DFT results

| compound | case | functional | remark | thermochemical threshold energy at 0 K [eV] |
|---|---|---|---|---|
| the gas-phase dissociative ionization e⁻ + SbOCl2 → SbOCl + Cl⁺ + 2 e⁻ | - | PBE0-D3(BJ)//ωB97X-D3(BJ) | not checked against measurements | 14.88 |
| the gas-phase dissociative ionization e⁻ + C2H3F → CHF=CH⁺ (rearranged) + H + 2 e⁻ | parent molecule: fluoroethylene | B2GP-PLYP-D3(BJ)//ωB97X-D3(BJ) | this method's mean absolute error is over its lab check's limit | 13.50 |
| the gas-phase dissociative electron attachment e⁻ + SiCp → Si + Cp⁻ | - | PBE0-D3(BJ)//ωB97X-D3(BJ) | not checked against measurements | 1.42 |
| gas-phase dissociative ionization e⁻ + SeEtCl → SeEt + Cl⁺ + 2 e⁻ | - | CCSD(T)//ωB97X-D3(BJ) | not checked against measurements | 15.55 |
| gas-phase dissociative electron attachment e⁻ + HfCl3(Me-amd) → HfCl2(Me-amd) + Cl⁻ | Me-amd: N,N'-dimethylacetamidinato | PBE0-D3(BJ)//ωB97X-D3(BJ) | not checked against measurements | 1.63 |
| the gas-phase ion-pair formation e⁻ + SnF2Cl → SnF2⁺ + Cl⁻ + e⁻ | - | CCSD(T)//ωB97X-D3(BJ) | not checked against measurements | 9.12 |
| electron-impact dissociative attachment of GeH(NH2)3 gas forming Ge(NH2)3 and H⁻ | - | B2GP-PLYP-D3(BJ)//ωB97X-D3(BJ) | not checked against measurements | 2.87 |
| the gas-phase ion-pair formation e⁻ + SnMe3(OH) → SnMe2(OH)⁺ + CH3⁻ + e⁻ | - | r2SCAN-D4//ωB97X-D3(BJ) | not checked against measurements | 9.44 |
| gas-phase dipolar dissociation e⁻ + SnH2(AsH3) → SnH2⁻ + AsH3⁺ + e⁻ | - | CCSD(T)//ωB97X-D3(BJ) | not checked against measurements | 8.99 |
| the gas-phase dissociative ionization e⁻ + CoCl(tmeda) → CoCl + tmeda⁺ + 2 e⁻ | tmeda: tetramethylethylenediamine | ωB97M-V//ωB97X-D3(BJ) | not checked against measurements; the double hybrid and the other functionals disagree | 9.32 |
| the gas-phase dissociative ionization e⁻ + SiCl3(OMe) → SiCl2(OMe) + Cl⁺ + 2 e⁻ | - | PBE0-D3(BJ)//ωB97X-D3(BJ) | not checked against measurements | 17.67 |
| gas-phase dissociative ionization e⁻ + SnH3(NHMe) → SnH2(NHMe)⁺ + H + 2 e⁻ | - | r2SCAN-D4//ωB97X-D3(BJ) | not checked against measurements | 9.71 |
| gas-phase ion-pair dissociation e⁻ + CHF2Br → CHFBr⁺ + F⁻ + e⁻ | - | r2SCAN-D4//ωB97X-D3(BJ) | not checked against measurements | 10.01 |
| the gas-phase dissociative ionization e⁻ + Rh(OMe)2 → Rh(OMe)⁺ (rearranged) + OCH3 + 2 e⁻ | - | r2SCAN-D4//ωB97X-D3(BJ) | not checked against measurements | 10.38 |
| gas-phase CO⁺ formation via e⁻ + IrCl(CO)2 → IrCl(CO) + CO⁺ + 2e⁻ | - | PBE0-D3(BJ)//ωB97X-D3(BJ) | not checked against measurements; includes a large, rough spin-orbit shift | 16.65 |
| gas-phase dissociative electron attachment e⁻ + C6H5F → Ph⁻ + F | parent molecule: fluorobenzene | r2SCAN-D4//ωB97X-D3(BJ) | not checked against measurements | 4.46 |